| Crystal | Symmetry | Theory | Remark | ΔE_mix vs. Cmcm La₂CoIn and Cmcm Y₂CoIn [meV per atom] |
|---|---|---|---|---|
| LaY₃Co₂In₂ | No. 8 | vdW-DF2 | doubtful: it includes the strain energy of another functional's geometry | 15.14 |